Crystal	Space group	Case	Method	Remark	Highest zone-center phonon frequency [cm-1]
cubic antiperovskite Sr$_{3}$SnO	-	+1.6% strain applied along the [001] axis	optPBE-vdW	without LO-TO splitting	252
W4Mo	Fmmm	+1.6% uniaxial strain along [010]	DFT (PBEsol)	without LO-TO splitting	240
NaBa$_{4}$B$_{3}$N$_{6}$	Im-3m	-	DFT (PBEsol)	without LO-TO splitting	1636
BeZnSn$_{2}$P$_{2}$As$_{2}$	P1	-	PET-OMat-S (machine-learned potential)	without LO-TO splitting	537
Ba2Au	P-3m1	+1.5% shear strain between [11-20] and [0001]	r2SCAN meta-GGA	without LO-TO splitting	85
Ti$_{4}$ZnPd	Cmmm	-	r2SCAN meta-GGA	without LO-TO splitting	307
TaPt$_{5}$	Cmmm	pressurized to 8 GPa	HSE06 hybrid DFT	without LO-TO splitting	195
YAgF$_{4}$	P4/mmm	-	WC	without LO-TO splitting	414
CdZnSn$_{2}$As$_{4}$	I-4	pressurized to 6 GPa	MACE-MPA-0 (machine-learned potential)	without LO-TO splitting	256
PbGeO$_{4}$	I-4m2	-	DFT (PBEsol)	without LO-TO splitting	720
K$_{2}$CdSnS$_{4}$	C2	-	SevenNet-l3i5 (machine-learned potential)	without LO-TO splitting	323
Sc$_{2}$TiN	Immm	constrained to the Sc$_{2}$ZrN lattice	HSE06 hybrid DFT	without LO-TO splitting	522
Sn$_{3}$Si$_{7}$	I-4m2	-	SevenNet-0 (machine-learned potential)	without LO-TO splitting	425
PtNi$_{3}$Ge$_{2}$Si$_{2}$	Amm2	-	DFT (PBEsol)	without LO-TO splitting	359
K$_{2}$S$_{2}$O$_{5}$	P2$_{1}$/m	-0.75% equibiaxial strain in (001)	HSE06 hybrid DFT	without LO-TO splitting	1219
Rb3LuCl6	R-3	-	DFT (PBEsol)	without LO-TO splitting	268